Simulation summary

Compound  Space group  System  Theory  Remark  Enthalpy of formation [eV per atom]
GeSb2Se2Te2  I-4m2, #119  -  revPBE  -  -0.06
Zn3AuNi3Pt  P-4m2, #115  -  DFT-PBEsol  doubtful: it includes the strain energy of another functional's geometry  -0.21
PbSi3C2Ge2  Cm, #8  -  DFT-PBE  doubtful: it includes the strain energy of another functional's geometry  0.35
AuCuIn2Sn4  P-3m1  -  DFT-PBEsol  -  -0.05
GeSi2C3  P3m1, #156  -  optB88-vdW  doubtful: it includes the strain energy of another functional's geometry  -0.04
MoW2VSi8  P2/m, #10  -  WC  doubtful: it includes the strain energy of another functional's geometry  -0.48
GaBAsSb  P3m1  -  rSCAN  doubtful: it includes the strain energy of another functional's geometry  0.24
Al8As7Bi  Pmm2, #25  -  DFT-PBEsol  -  -0.34
ZnPtLi2  P4/mmm, #123  -  DFT-PBEsol  -  -0.33
K2TaBiO6  P4/mmm  -  DFT-PBEsol  -  -1.95
Sn2Pd3Ag3  Pmm2, #25  -  AM05  -  -0.25
3R-TaSe2  R3m  started as R3m (form 1)  r2SCAN+rVV10  doubtful: it includes the strain energy of another functional's geometry  -0.91
Li2GeMoS6  R-3, #148  -  LAK  doubtful: it includes the strain energy of another functional's geometry  -0.54
Al3Cu2Ru  Fmm2, #42  -  DFT-r2SCAN  -  -0.22
La2MnAlO6  C2/m  -  DFT (LDA)  doubtful: it includes the strain energy of another functional's geometry  -3.26
Ge2SbInTe5  P3m1  -  SCAN  doubtful: it includes the strain energy of another functional's geometry  -0.12
L11 CuNi  -  -  DFT-PBEsol  -  0.01
Sb3N5  Imm2, #44  -  PET-OMat-S (machine-learned potential)  -  0.70
CdAlZr4  P-6m2, #187  -  rSCAN  doubtful: it includes the strain energy of another functional's geometry  -0.24
NiCo4Mn5  P4/mmm, #123  -  DFT-PBEsol  doubtful  0.03
Ca5Mn2Sb6  Pbam  -  DFT-PBE  -  -0.63
CuNiCo  P3m1, #156  -  DFT-PBEsol  -  0.06
Pt6SbP  I4mm, #107  -  DFT (LDA)  doubtful: it includes the strain energy of another functional's geometry  -0.06
Al2Ru  P-3m1, #164  -  rVV10  -  -0.28